When Li2 O3 Te1 (space group C2/c, monoclinic) is calculated with r²SCAN+rVV10, the electron effective mass for density of states calculations is 3.82 m₀, the minimum directional electron effective mass is 1.39 m₀, the interband spacing to the next-higher band at the electron band edge is 0.50 eV, the hole density-of-states effective mass is 5.84 m₀, the mh* along the lightest direction is 3.26 m₀ and the effective hole mass mh* along the direction of largest mass is 8.80 m₀.